Calculated properties

## cobalt (space group Fm-3m), Cd_Co center
RPBE results
remark: this method missed its lab check
isotropic elastic dipole (positive for lattice expansion): 10.6 eV

## cubic boron arsenide (space group F-43m), Ge_B center, ground-state configuration in each charge state
HSE06 results
remark: not checked against measurements
elastic dipole P at charge 0, with Pij = P δij (positive for expansion of the host): 14.1 eV

## zinc-blende ZnS, Sn_Zn center, ground-state configuration in each charge state
HSE06 results
remark: not checked against measurements
isotropic elastic dipole in charge state +1 with the Fermi level at the VBM (positive for lattice expansion): 8.8 eV

## gallium arsenide, Re_Ga center, ground-state configuration in each charge state
r2SCAN results
isotropic elastic dipole in charge state +1 with the Fermi level at the VBM (positive for lattice expansion): 0.8 eV

## gallium antimonide, Cu_Ga center, ground-state configuration in each charge state
r2SCAN results
remark: not checked against measurements
isotropic elastic dipole in charge state -2 with the Fermi level at the VBM (positive for lattice expansion): -2.8 eV

## zinc telluride, Mn_Zn center, ground-state configuration in each charge state
HSE06 results
remark: not checked against measurements
elastic dipole P at charge 0, with Pij = P δij (positive for expansion of the host): 2.0 eV

## zinc selenide, Va_Zn center, ground-state configuration in each charge state
DD-r2SCAN results
remark: not checked against measurements
isotropic elastic dipole in charge state -2 with the Fermi level at the VBM (positive for lattice expansion): -5.0 eV

## germanium, Os_Ge center, ground-state configuration in each charge state
DD-r2SCAN results
elastic dipole P at charge 0, with Pij = P δij (positive for expansion of the host): -1.4 eV

## gallium phosphide, Cr_Ga center, ground-state configuration in each charge state
HSE06 results
remark: not checked against measurements
isotropic elastic dipole in charge state +1 with the Fermi level at the VBM (positive for lattice expansion): 0.2 eV

## zinc-blende Si0.5Ge0.5 (space group F-43m), Nb_Si center, ordered alloy, ground-state structure in each charge state
r2SCAN results
remark: not checked against measurements
isotropic elastic dipole in charge state -1 with the Fermi level at the VBM (positive for lattice expansion): 5.9 eV